DFT results

When an O atom (neighbours Ga at 1.86 Å (which has 4 O), In at 2.15 Å (6 O), In at 2.16 Å (5 O); 2.57 Å from the defect) at interstitial H (charge -1; as H on metal; nearest metals Zn at 1.7 Å, Ga at 1.7 Å, Ga at 3.1 Å, In at 3.4 Å and In at 3.4 Å) in InGaZnO4 in the amorphous phase is calculated with r2SCAN (remark: not checked against measurements; a learned potential made the glass; usually not the lowest form at this charge; includes a lasting rearrangement of the glass; without the cell's charged background, about 0.2 eV higher per unit of positive charge; with the core hole its sign may differ), the initial-state O 1s binding-energy shift (relative to its element's mean in the defect-free film) is -0.22 eV and the initial-state O 1s binding-energy shift (relative to the same atom without the defect) is -0.75 eV.